DFT results

monoclinic Si3CN4 [Pm] was studied in r2SCAN meta-GGA, where its me* equals 0.52 mₑ.